{"formula": "PuTiF₇", "sg": "No. 4", "xc": "r2SCAN+U", "net magnetization [Bohr magnetons per atom]": 0.6}